According to GGA-PBEsol, NbTiAl10 (space group P312) has a lattice parameter a of 4.968 Å and a unit-cell edge length c of 9.003 Å.